DFT results

the bands' velocities (r2SCAN, with PBEsol's spin-orbit correction) run on trigonal ScHf2N3 (P-3m1, trigonal), spin-orbit: if heavy finished: plasma energy ħω_p calculated with r2SCAN, including any SOC shift = 7.07 eV
r2SCAN run on Gd2Mn2Ni5Cu3 (Cmcm), (130) surface finished: E_surf = 1.80 J m-2
r2SCAN+rVV10 run on Rh4Si5Se3 (P1) finished: ρ = 6.58 g/cm^3, cohesive energy of the solid = 5.15 eV per atom, N(E_F) = 0.181 per eV per atom
HSE06+D3 run on InSeBr (P21/c) finished: calculated bandgap energy = 2.69 eV
r2SCAN run on hexagonal TiOs3B8 (P6_3/mmc, hexagonal) finished: r2SCAN resistivity of a square wire of width 8 nm at 300 K = 7.2 μΩ·cm
r2SCAN+rVV10 run on trigonal WMo3As8Te8 (P3m1, trigonal) finished: calculated bandgap energy = 0.69 eV
r2SCAN+rVV10 run on tetragonal Zn4Sb3Te (I-42m, tetragonal) finished: plasma energy (minimum over polarisation directions) = 3.70 eV, second-highest principal plasma energy divided by the highest = 1, solar absorptivity of a planar surface = 42 %, daylight transmittance at a film thickness of 10 nm = 79 %, localized surface plasmon resonance quality factor −ε_1/ε_2 at 633 nm = 1.35, optical reflectivity at a wavelength of 633 nm = 61 %
r2SCAN+rVV10 run on Lu2PtC (R-3m) finished: E_form = -0.80 eV per atom
r2SCAN run on cubic copper(II) sulfide(210) (F-43m, cubic) finished: E_surf = 0.59 J m-2
r2SCAN run on half-Heusler magnesium silver antimonide finished: K_0 = 54 GPa
rev-vdW-DF2 run on triclinic LiMoOBr2F3 (P-1, triclinic) finished: ρ = 3.67 g/cm^3, signed distance to the hull of all other phases (positive above) = 47 meV/atom
r2SCAN+D4 with the gap of HSE06, with independent particles run on orthorhombic Ac2HPO2 (Imm2, orthorhombic) finished: k (film, λ = 193 nm) = 1.71, film refractive index at 193 nm = 1.78